compound  system  method  remark  upper-limit log10 k (k in s⁻¹) at 300 °C with 100 Pa of N2 as bath gas
gas-phase reaction NbF4 → NbF3 + F  -  a collision-limit estimate on r²SCAN-D4//PBE0-D3(BJ) with Lindemann falloff  not checked against measurements; a ground state's spin is unsure  -34.4
gas-phase reaction CH3CHCH2 → CH2CH + CH3  -  a collision-limit estimate on ωB97M-V//PBE0-D3(BJ) with Lindemann falloff  not checked against measurements  -20.2
gas-phase reaction AlH2(Me-amd) → AlH(Me-amd) + H  Me-amd: N,N'-dimethylacetamidinate  a collision-limit estimate on CCSD(T)//PBE0-D3(BJ) with Lindemann falloff  not checked against measurements  -16.3
gas-phase reaction Zr(CH3O)(MeCp)2(CH3) → Zr(CH3O)(MeCp)2 + CH3  -  a collision-limit estimate on ωB97M(2)//PBE0-D3(BJ) with Lindemann falloff  not checked against measurements  -3.9
gas-phase reaction Pt(CH3)2(CO)2 → Pt(CH3)(CO)2 + CH3  -  a collision-limit estimate on r²SCAN-D4//PBE0-D3(BJ) with Lindemann falloff  not checked against measurements  -4.0
gas-phase reaction NbH3Cp2 → NbHCp2 + H2  -  a collision-limit estimate on r²SCAN-D4//PBE0-D3(BJ) with Lindemann falloff  not checked against measurements; the products need a change of spin  6.5
the gas-phase reaction PtF4 → PtF3 + F  -  a collision-limit estimate on ωB97M-V//PBE0-D3(BJ) with Lindemann falloff  not checked against measurements; spin-orbit coupling is treated only roughly  -9.5
gas-phase reaction Hf(N(CH3)2)4 → Hf(CH3NCH2)(N(CH3)2)2 + HN(CH3)2  -  transition-state theory on ωB97M(2)//PBE0-D3(BJ) with Lindemann falloff  the same calculation in ωB97M-V missed its lab check on main-group rates; the saddle lies below the separated products  -4.1
gas-phase reaction Al(C2H5)Cl2 → Al(C2H5)Cl + Cl  -  a collision-limit estimate on ωB97M(2)//PBE0-D3(BJ) with Lindemann falloff  not checked against measurements  -28.1
gas-phase reaction cyclo[CH2CH2CH2CH2CHCH] → cyclo[CH2CH2CH2CHCHCH] + H  -  a collision-limit estimate on CCSD(T)//PBE0-D3(BJ) with Lindemann falloff  not checked against measurements  -15.0
the gas-phase reaction WO2F2 → WOF2 + O  -  a collision-limit estimate on r²SCAN-D4//PBE0-D3(BJ) with Lindemann falloff  not checked against measurements; the products need a change of spin  -47.1
the gas-phase reaction Rh(MeCp)(chd) → Rh(MeCp) + chd  chd: 1,3-cyclohexadiene  a collision-limit estimate on CCSD(T)//PBE0-D3(BJ) with Lindemann falloff  not checked against measurements; the products need a change of spin  -12.2
gas-phase reaction Al(C2H5)I2 → AlI2 + C2H5  -  a collision-limit estimate on CCSD(T)//PBE0-D3(BJ) with Lindemann falloff  not checked against measurements  -9.2
gas-phase reaction [CH3][N]1[SiH]2[N]([CH3])[C]12[CH3] → [CH3][N]1[SiH]2[N][C]12[CH3] + CH3  -  a collision-limit estimate on CCSD(T)//PBE0-D3(BJ) with Lindemann falloff  not checked against measurements  -6.5
gas-phase reaction AlH2(MeCp) → AlH(MeCp) + H  -  a collision-limit estimate on PBE0-D3(BJ) with Lindemann falloff  not checked against measurements  -12.1
gas-phase reaction CH2CCHC(CH2)OH → CH2C(OH)CHCCH + H  -  a collision-limit estimate on ωB97M-V//PBE0-D3(BJ) with Lindemann falloff  not checked against measurements  -15.1